InMgCuTe3(310) surface (C2221), against: Si by r2SCAN+rVV10 -> semilocal ionisation potential IP = E_vac − EV 5.04 eV, χ (semilocal DFT) 4.10 eV
beta-strontium orthosilicate(001) surface (P21/c), atoms: as cut by r2SCAN+rVV10 -> semilocal ionisation potential IP = E_vac − EV 4.10 eV, χ (semilocal DFT) -1.32 eV